Calculated properties

Formula & Symmetry & Case & experimental value & Method & Remark & Result \\
\hline
GaSe & - & sheet, two layers, turned 180°, Se over a hollow & - & HSEsol & - & E$_{vac}$ − E$_{CBM}$ 3.73 eV \\
InGaSe$_{2}$ & - & 2D form, parallel-stacked bilayer with Se in the hollow position & - & LDA & doubtful & E$_{vac}$ − E$_{CBM}$ 4.84 eV \\
RbAu3PI & P3m1 & - & - & PBEsol & doubtful & average distance from I to its 3 nearest neighbors 2.812 Å \\
orthorhombic Zr$_{2}$Mo & Fmmm, orthorhombic & - & - & PBE & - & density ρ 7.570 g/cm3; average nearest-neighbour interatomic distance 2.715 Å; cell length a 3.382 Å; cell length b 5.169 Å; cell parameter along the c axis 13.97 Å; average distance from Zr to its 14 nearest neighbors 3.229 Å \\
orthorhombic sodium metaniobate & Amm2, orthorhombic & - & NaNbO3 (Pbcm): formation enthalpy -1315.9 kJ/mol (298 K) & PBEsol & - & formation energy from the elements -2.57 eV per atom \\
FeCoPtNi & R3m & - & - & PET-OMat-S (machine-learned potential) & - & c$_{11}$ 312.6 GPa; c$_{12}$ 128.5 GPa; c$_{13}$ 111.9 GPa; c$_{33}$ 316.5 GPa; c$_{44}$ 1.80 GPa \\
hexagonal LiMg & P$\bar{6}$m2, hexagonal & 1/1 superlattice & - & LDA & - & electronic density of states near the Fermi level (within about 0.4 eV) 0.458 states/eV per atom \\
magnesium diiodide & - & 2D form, bilayer, parallel stacking, I over Mg & - & r2SCAN+D3(BJ) & - & E$_{vac}$ − E$_{VBM}$ 6.66 eV \\
molybdenum(IV) telluride & - & 2D form, bilayer, 180° twist, Te on top of Te & - & rev-vdW-DF2 & - & calculated band gap E$_{g}$ 1.09 eV \\
platinum ditelluride & - & 2D form & - & r2SCAN & - & E$_{vac}$ − E$_{VBM}$ 4.90 eV \\
cubic LaAlO3 & Pm-3m & - & La2Al2O6 (R-3c): formation enthalpy -3588 kJ/mol (298 K) & PBE & doubtful: it includes the strain energy of another functional's geometry & formation energy from the elements -3.26 eV per atom \\
orthorhombic WHfO$_{4}$ & Cmmm, orthorhombic & - & - & r2SCAN & - & electronic density of states near the Fermi level (within about 0.4 eV) 0.623 states/eV per atom \\
rock-salt hafnium(III) nitride & Fm$\bar{3}$m, cubic & - & - & PBEsol & - & electronic density of states near the Fermi level (within about 0.4 eV) 0.298 states/eV per atom \\
monoclinic La$_{2}$Te$_{2}$BrCl & P2$_{1}$/c, monoclinic & 2/2 superlattice & - & PBE & - & density ρ 6.033 g/cm3; average nearest-neighbour interatomic distance 3.143 Å; cell length a 9.151 Å; cell length b 9.606 Å; cell parameter along the c axis 8.120 Å; β angle of the conventional unit cell 90.01 ° \\
orthorhombic MnNF & Cmmm, orthorhombic & - & - & HSE06 & - & maximum site-projected spin moment 3.754 Bohr magnetons \\
germanium carbide & - & 2D form, bilayer, 180° twist, C on top of C & - & rev-vdW-DF2 & - & E$_{vac}$ − E$_{CBM}$ 3.19 eV \\